Calculations on the band of the skeletal bend at CH bonded to two C and Hf (the lower in wavenumber of 2 such; 2 modes per cell) at the reacting site before the step O-Hf(C5H5)(OH)2* + H2O → O-Hf(OH)3* + CpH (earlier: HfCp(NMe2)3 binds at O-H and loses NMe2 as HNMe2, then H2O replaces the grafted group's NMe2 with OH, releasing HNMe2 (twice)) on α-cristobalite SiO₂(101) slab bearing 4.9 single silanols (≡Si-OH) per square nanometer of surface (1.6 nm² per periodic cell) with r2SCAN+rVV10 (remark: such values missed their lab check in r2SCAN+rVV10) yield an intensity-weighted average harmonic wavenumber of 632 cm^-1 and a harmonic wavenumber ν̃ of the deuterated analogue (D instead of H) of 551 cm^-1.